We ran r2SCAN on AgCuZnGeTe4 in I-4 and found that its bulk modulus B is 50 GPa.
We ran HSE06 on BiSbTe3 in R3m and found that its calculated E_g is 0.55 eV.
When tetragonal lithium manganese(III,IV) oxide is calculated with r2SCAN, the theoretical density is 4.35 g/cm3, the decomposition energy ΔE_d (compound minus competing phases) is 20 meV per atom, the cohesive energy per atom is 4.91 eV atom⁻¹ and the D(E_F) is 0.43 per eV per atom. Measurements on LiMn2O4 (Fd-3m) find a density of 4.32 g/cm³.
When rock-salt baria in Fm-3m is calculated with r2SCAN+rVV10, the theoretical density is 6.06 g/cm3, the decomposition energy ΔE_d (compound minus competing phases) is -513 meV per atom and the cohesive energy per atom is 5.37 eV atom⁻¹. As measured, it has a density of 5.992 g/cm³ (cubic, single crystal, 298 K) and a cohesive energy of 235 kcal/mol (atomization energy per formula unit).
We ran r2SCAN on GdPt2Zn3 in P6/mmm and found that its V/N is 17.2 Å³ per atom.
When the (21-32) surface of Zr5Al3C in P63/mcm is calculated with r2SCAN, the surface energy γ is 1.94 J/m^2.
When Tm2TeS2 in Immm is calculated with HSE06 with spin-orbit coupling where it matters, averaged at 300 K, over all directions (remark: without spin-orbit coupling), the avg. m_h* at the HSE06 level is 0.38 m_0.
We ran r2SCANh on BiMg4Ga7Sn4N16 in I-4 and found that its enthalpy of formation is -0.39 eV atom⁻¹.